DFT results

L12 Ni3Ge (Pm-3m) by MS-B86bl → volume 11.0 Å³ per atom
BaSr5O6 (No. 12) by HSE06 → lattice constant a 6.405 Å, lattice constant b 11.10 Å, lattice constant c 6.399 Å, density 5.202 g/cm³, mean distance to the nearest neighbour 2.557 Å, β of the conventional cell 109.5 °